Calculated properties

According to PBE0-D3(BJ)//ωB97X-D3(BJ), the gas-phase dissociative electron attachment e⁻ + NbF5(OMe2) → NbF5⁻ + Me2O (remark: not checked against measurements) has a 0 K thermochemical threshold energy of -0.91 eV.
At the B2GP-PLYP-D3(BJ)//ωB97X-D3(BJ) level, electron-impact ion-pair formation from gas-phase Cr(CO)5(NH3) producing Cr(CO)4(NH3)⁻ and CO⁺ (remark: not checked against measurements) shows a 0 K thermochemical threshold energy of 14.50 eV.